Pt(CH3)(cod) adsorbed on Si-terminated PtSi(011) (axes b < a < c), cod: 1,5-cyclooctadiene
functional: RPBE//rev-vdW-DF2
remark: the same calculation in rev-vdW-DF2 missed its lab check
formation energy relative to Pt(s), CH<sub>4</sub>(g) and H<sub>2</sub>(g): 9.69 eV

Ir(PF<sub>3</sub>)<sub>4</sub> adsorbed on Si-terminated IrSi(011) (axes b < a < c)
functional: optB88-vdW//rev-vdW-DF2
remark: the same calculation in rev-vdW-DF2 missed its lab check; some starts fell apart, so it may be short-lived
E<sub>f</sub> (vs. Ir(s), HF(g), PH<sub>3</sub>(g), H<sub>2</sub>(g)): -9.35 eV

substitutional fluorine impurity (F_O) in low-density (5.24 g cm⁻³) amorphous InGaZnO<sub>4</sub>, O position with first-shell Zn at 1.99, 2.00 Å and In at 2.05, 2.16 Å in the undefected host, E<sub>F</sub> at the CB minimum, (1/2)F<sub>2</sub> and (1/2)O<sub>2</sub> as energy references
functional: DD-PBE0
remark: a learned potential made the glass; not checked against measurements; one site in one model
E^f (q = +1): 0.00 eV

interstitial O near the interface of amorphous Al2O3 on amorphous InGaZn4O7, 7.0 Å into the amorphous InGaZn4O7 from interface 2, bonded to 1 In + 3 Zn at charge +2, bonded to 1 Ga + 2 In + 1 Zn at charge -2, Fermi level at the VBM of amorphous InGaZn4O7, against O2 molecules
functional: HSE
remark: one site in one model; the defect moves or rebonds away from this site; not converged with the cell's size; not checked against measurements
defect formation energy E<sub>f</sub> for q = -2: 3.71 eV

Ti(N(CH3)2)Cl adsorbed on Al-terminated Al3Ti(110)
functional: r²SCAN+rVV10//rev-vdW-DF2
remark: the same calculation in rev-vdW-DF2 missed its lab check; may include the slab's own magnetism; the program warned about an electronic state
formation energy w.r.t. Ti(s) + CH<sub>4</sub>(g) + NH<sub>3</sub>(g) + HCl(g) + H<sub>2</sub>(g): -1.34 eV

vacancy on the bcc Mo(110) surface, bulk-terminated surface
functional: GGA-PBEsol
remark: not checked against measurements
E<sub>f</sub> (relative to bulk): 1.54 eV

N_O defect in a-In-Ga-Zn-O with a cation ratio of In:Ga:Zn = 2:1:1, replacing O that was bonded to In at 2.10, 2.17, 2.19 and 2.38 Å, Fermi energy at the conduction band edge, with respect to ½N<sub>2</sub> and ½O<sub>2</sub>
functional: HSE06 (relaxed in HSE06)
remark: a learned potential made the glass; not checked against measurements, and a related check on crystals missed; one site in one model; includes a lasting rearrangement of the glass
E^f (q = +1): 5.69 eV

CH<sub>2</sub>CH* on Si-terminated TiSi<sub>2</sub>(021) (C49 phase, cell with a < c < b)
functional: optB88-vdW//rev-vdW-DF2
remark: the same calculation in rev-vdW-DF2 missed its lab check
formation energy (reference species: CH<sub>4</sub>(g), H<sub>2</sub>(g)): 1.51 eV

oxygen vacancy near the a-Al<sub>2</sub>O<sub>3</sub>/a-InGaZnO<sub>4</sub> interface, 1.6 Å from interface 2 in a-InGaZnO<sub>4</sub>, coordinated by 2 In and 2 Zn, E<sub>F</sub> at the a-InGaZnO<sub>4</sub> VBM, chemical potential referenced to O<sub>2</sub> molecules
functional: HISS
remark: one site in one model; not checked against measurements
defect formation energy E<sub>f</sub> for q = 0: 4.00 eV

amorphous indium gallium oxide (2:1 In:Ga) with one O replaced by N, threefold O site in the pristine host with Ga at 1.83 Å and In at 2.03 and 2.11 Å, E<sub>F</sub> = E<sub>C</sub>, ½N<sub>2</sub> and ½O<sub>2</sub> as references
functional: HISS
remark: a learned potential made the glass; not checked against measurements, and a related check on crystals missed; one site in one model
E^f (q = +1): 5.82 eV
E^f (q = -1): 4.20 eV

CHCHO adsorbed on Ru(0001)
functional: optB88-vdW//rev-vdW-DF2
remark: the same calculation in rev-vdW-DF2 missed its lab check
reaction energy to form it from the gases CH<sub>4</sub>, H<sub>2</sub>O and H<sub>2</sub>: 1.74 eV

single water molecule incorporated molecularly or as two hydroxyl groups in amorphous indium gallium zinc oxide (In:Ga:Zn = 3:1:2), at a site beside a void where it rests at charge 0 as two hydroxyls, with O bonded to In at 2.19 Å, In at 2.21 Å, In at 2.27 Å, and O bonded to Zn at 2.03 Å, In at 2.10 Å, Fermi level at the conduction band minimum, against water vapour
functional: HISS
remark: a learned potential made the glass; not checked against measurements, and a related check on crystals missed; without dispersion; one site in one model; includes a lasting rearrangement of the glass
E^f (q = 0): -1.55 eV

N on O's site in amorphous In-Ga oxide (In:Ga = 1:1), at an O site originally bonded to Ga at 1.84 Å, Ga at 1.84 Å, In at 2.18 Å, Fermi level at the conduction band minimum, against ½N2 and ½O2
functional: HSE
remark: a learned potential made the glass; not checked against measurements, and a related check on crystals missed; one site in one model
E^f (q = -1): 4.16 eV

CH<sub>2</sub>C adsorbate on Ni-terminated δ-Ni<sub>2</sub>Si(100) (lattice axes b < a < c)
functional: RPBE//rev-vdW-DF2
remark: the same calculation in rev-vdW-DF2 missed its lab check
formation energy (reference species: CH<sub>4</sub>(g), H<sub>2</sub>(g)): 3.04 eV

Al(CH<sub>3</sub>CH(CH<sub>2</sub>)CH<sub>3</sub>)2 adsorbed on Al/Sc-terminated Al<sub>3</sub>Sc(111)
functional: optB88-vdW//rev-vdW-DF2
remark: the same calculation in rev-vdW-DF2 missed its lab check
formation energy relative to Al(s), CH<sub>4</sub>(g) and H<sub>2</sub>(g): 3.53 eV

Mo(OH)Cl<sub>4</sub>/β-Mo<sub>2</sub>N(001) (mixed Mo/N termination)
functional: RPBE//rev-vdW-DF2
remark: the same calculation in rev-vdW-DF2 missed its lab check
E<sub>f</sub> (vs. Mo(s), HCl(g), H<sub>2</sub>O(g), H<sub>2</sub>(g)): -4.93 eV

BH<sub>2</sub> on Cu(111)
functional: optB88-vdW//rev-vdW-DF2
remark: the same calculation in rev-vdW-DF2 missed its lab check
formation energy (reference species: BH<sub>3</sub>(g), H<sub>2</sub>(g)): -0.64 eV

CH adsorbed on RhAl(110) exposing both Al and Rh atoms
functional: RPBE//rev-vdW-DF2
remark: the same calculation in rev-vdW-DF2 missed its lab check
formation energy (reference species: CH<sub>4</sub>(g), H<sub>2</sub>(g)): 2.19 eV

Ga vacancy near the pseudomorphic Al<sub>0.5</sub>Ga<sub>0.5</sub>N/GaN(0001) interface, 6.0 Å into the Al0.5Ga0.5N from interface 2, the N face, (000-1), of GaN against Al0.5Ga0.5N, at a site bonded to 4 N, Fermi level at the VBM of GaN, against α-Ga
functional: r²SCAN
remark: one site in one model; a broken-symmetry spin state; not checked against measurements
defect formation energy E<sub>f</sub> for q = +1: 7.63 eV

Cl_O defect in a-In-Ga-Zn-O with a cation ratio of In:Ga:Zn = 1:1:4, threefold O site in the pristine host with Ga at 1.82 Å and Zn at 1.90 and 1.94 Å, E<sub>F</sub> = E<sub>C</sub>, ½Cl<sub>2</sub> and ½O<sub>2</sub> as references
functional: HSE06 (relaxed in HSE06)
remark: a learned potential made the glass; not checked against measurements; one site in one model
E^f (q = +1): 1.70 eV
E^f (q = -1): 2.34 eV

Ti(CH3CH(CH3)O)3 adsorbed on N/Ti-terminated TiN(100)
functional: optB88-vdW//rev-vdW-DF2
remark: the same calculation in rev-vdW-DF2 missed its lab check
E<sub>f</sub> (vs. Ti(s), CH<sub>4</sub>(g), H<sub>2</sub>O(g), H<sub>2</sub>(g)): 0.15 eV

oxygen vacancy near the a-HfO<sub>2</sub>/a-InGaZnO<sub>4</sub> interface, 0.1 Å from interface 2 in a-InGaZnO<sub>4</sub>, coordinated by 2 Hf, 1 In and 1 Zn, E<sub>F</sub> at the a-InGaZnO<sub>4</sub> VBM, chemical potential referenced to O<sub>2</sub> molecules
functional: HISS
remark: one site in one model; a nearby site is lower; a lower state of another sort isn't counted; a lower structure may be missing; not checked against measurements
defect formation energy E<sub>f</sub> for q = +2: -3.16 eV

Co(tmeda) adsorbed on Si-terminated CoSi2(111) precovered with 16.1 Si per nm², 1.12 nm² cell, tmeda: tetramethylethylenediamine
functional: optB88-vdW//rev-vdW-DF2
remark: the same calculation in rev-vdW-DF2 missed its lab check on clean surfaces
E<sub>f</sub> (vs. Co(s), CH<sub>4</sub>(g), NH<sub>3</sub>(g), H<sub>2</sub>(g)): 4.29 eV
ΔΔE_ads vs. clean surface (positive = weaker binding): 0.64 eV

O adatom on Cp-covered Rh(111) (1.3 Cp nm⁻²), 1.57 nm² surface supercell
functional: optB88-vdW//rev-vdW-DF2
remark: the same calculation in rev-vdW-DF2 missed its lab check on clean surfaces
formation energy (reference species: H<sub>2</sub>O(g), H<sub>2</sub>(g)): 0.15 eV

cyclo[CH<sub>2</sub>CHCHCHCH<sub>2</sub>CHCHCH] adsorbate on the Al-terminated θ-CuAl<sub>2</sub>(001) facet
functional: r²SCAN+rVV10//rev-vdW-DF2
remark: the same calculation in rev-vdW-DF2 missed its lab check
formation energy (reference species: CH<sub>4</sub>(g), H<sub>2</sub>(g)): 8.57 eV

peroxo defect of charge +2 arising from hole self-trapping in noncrystalline In-Ga oxide (In:Ga molar ratio 1:5), within a few Å of an O site at E<sub>V</sub>, original Ga–O bond distances 1.84/1.89/1.95 Å, E<sub>F</sub> = E<sub>C</sub>, relative to the defect-free film
functional: HISS
remark: a learned potential made the glass; not checked against measurements, and a related check on crystals missed; one site in one model
E^f (q = +2): 4.82 eV

[CH3][N]1[Si]2[N]([CH3])[C]12[CH3] adsorbed on Co(0001)
functional: optB88-vdW//rev-vdW-DF2
remark: the same calculation in rev-vdW-DF2 missed its lab check
formation energy (gas-phase reference states: CH<sub>4</sub>, NH<sub>3</sub>, SiH<sub>4</sub>, H<sub>2</sub>): 2.24 eV

Ni(CH3N(CH3)CH2C(CH3)O)(dmap) adsorbed on Si-terminated NiSi2(111), dmap: 1-dimethylamino-2-propoxide
functional: r²SCAN+rVV10//rev-vdW-DF2
remark: the same calculation in rev-vdW-DF2 missed its lab check
formation energy w.r.t. Ni(s) + CH<sub>4</sub>(g) + H<sub>2</sub>O(g) + NH<sub>3</sub>(g) + H<sub>2</sub>(g): 7.88 eV

Ge vacancy near the interface of SiO2 on relaxed Si0.75Ge0.25(001), 7.9 Å into the Si0.75Ge0.25 from interface 1, at a site bonded to 1 Ge + 3 Si, Fermi level at the VBM of Si0.75Ge0.25, against Ge
functional: HSE
remark: one site in one model; not checked against measurements
defect formation energy E<sub>f</sub> for q = +2: 4.22 eV
defect formation energy E<sub>f</sub> for q = +1: 3.89 eV
defect formation energy E<sub>f</sub> for q = 0: 3.97 eV
defect formation energy E<sub>f</sub> for q = -1: 4.35 eV
defect formation energy E<sub>f</sub> for q = -3: 6.54 eV

substitutional Cl at the O site in amorphous Ga<sub>2</sub>O<sub>3</sub>, O site, originally CN = 3 with r(O–Ga) = 1.83, 1.91, 1.92 Å, E<sub>C</sub> − E<sub>F</sub> = 0, w.r.t. ½Cl<sub>2</sub> and ½O<sub>2</sub>
functional: HSE
remark: a learned potential made the glass; not checked against measurements; one site in one model
E^f (q = +1): 3.21 eV

CH3C(CH2)CH2 adsorbed on Si-terminated Mo3Si(110)
functional: rev-vdW-DF2
remark: this method missed its lab check
formation energy (reference species: CH<sub>4</sub>(g), H<sub>2</sub>(g)): 2.78 eV

amorphous gallium zinc oxide (1:1 Ga:Zn) with one O replaced by N, threefold O site in the pristine host with Ga at 1.79 Å and Zn at 1.90 and 1.95 Å, E<sub>F</sub> = E<sub>C</sub>, ½N<sub>2</sub> and ½O<sub>2</sub> as references
functional: HSE
remark: a learned potential made the glass; not checked against measurements, and a related check on crystals missed; one site in one model; includes a lasting rearrangement of the glass
E^f (q = +1): 5.88 eV